First-principles data

[RPBE ΔSCF on r2SCAN+rVV10 geometries] (0001) face of ruthenium with 25% of its hcp hollows filled by oxygen in a 2×2 superstructure, I atom (bonded to H, and to Ru of the surface) of intact adsorbed HI, adsorbate coverage of 0.99 per nm² (remark: not checked against measurements; at best metastable, as a reacted form is lower): I 3d5/2 binding energy shift relative to I bonded to H in gas-phase HI (work function of the adsorbate-free surface added) = -1.80 eV
[PBEsol ΔSCF on r2SCAN+rVV10 geometries] clean (010) face of orthorhombic NiSi (Pnma, shortest axis b), I atom (bonded to H, and to Ni of the surface) of intact adsorbed HI, adsorbate coverage of 0.89 per nm² (remark: not checked against measurements; the thin slab distorts; the surface is metastable, as it has a lower form; at best metastable, as a reacted form is lower): I 3d5/2 binding energy shift relative to I bonded to H in gas-phase HI (work function of the adsorbate-free surface added) = -2.03 eV